* 4H-SiC (P63mc) with Bi on 2.78% of the C sites (1.3×10²¹ cm⁻³), periodic array of neutral dopants, site beside 4 Si (hexagonal), at the undoped r2SCAN lattice, site symmetry 3m, no spin-orbit coupling: r2SCAN meta-GGA (remark: not checked against measurements; another form is close in energy, and other methods may prefer it; the valence band edge is ill-defined) theoretical mean energy of the minority-spin Bi p level in the gap (above the valence band edge) 0.29 eV, theoretical bottom of the minority-spin Bi p level in the gap (above the valence band edge) -0.33 eV, theoretical top of the minority-spin Bi p level in the gap (above the valence band edge) 0.940 eV, filling of the minority-spin Bi p level in the gap 100 %, share on Bi of the minority-spin Bi p level in the gap 30 %